Simulation summary

At the r2SCAN+rVV10//rev-vdW-DF2 level, SiF$_{3}$* → SiF$_{2}$* + F* on Ru(0001) (remark: the same calculation in rev-vdW-DF2 missed its lab check) shows an activation energy from the adsorbed reactant of 1.16 eV. At the optB88-vdW//rev-vdW-DF2 level, the reaction H2* → 2 H* on Mo(110) precovered with 1.1 PhEt per nm² (1.75 nm² cell, PhEt: ethylbenzene) (remark: the same calculation in rev-vdW-DF2 missed its lab check on clean surfaces' barriers; it may split as it lands) shows an activation energy from the adsorbed reactant of 0.07 eV.